| Formula | Symmetry | Theory | Remark | Result |
|---|---|---|---|---|
| rhenium molybdenum oxide ReMoO6 | P2/m | PET-OMat-S (machine-learned potential) | - | isotropic shear modulus μ (Hill approximation) 100.0 GPa; polycrystalline Young's modulus (Hill) 245.4 GPa; total-energy difference E − E(ordered Cmmm) -3.171 meV per atom |
| iron zinc carbide FeZn3C4 | Immm | SevenNet-0 (machine-learned potential) | doubtful: it relaxed to a cell whose proportions differ from the given one's by over 8% | V/N 10.0 Å³/atom |
| CaGeO2SnSr5 | Amm2 | MACE-MPA-0 (machine-learned potential) | - | V/N 25.9 Å³/atom |
| FeAsS | P21/c | r²SCAN | doubtful | hole eff. mass (directional harmonic avg.) 1.566 m_0 |